Computed values

Q: What does r2SCAN+rVV10 give for PaS2Cl in Cmcm?
A: The Cl quadrupolar coupling magnitude is 18.6 MHz and the highest NQR transition frequency for Cl is 9.28 MHz.